Computed values

Q: What does PBEsol on rescaled r2SCAN geometries give for the substitutional Ru-S pair (both on Cu sites) in copper (Fm3̄m, no. 225) (cell with 108 lattice sites, actual separation 2.30 Å, nominal site separation 2.53 Å, 4 mutual host neighbours) (remark: the same calculation in r2SCAN missed its lab check on indium's pairs in Cu and Ag)?
A: The binding energy (positive if they attract) is 0.217 eV.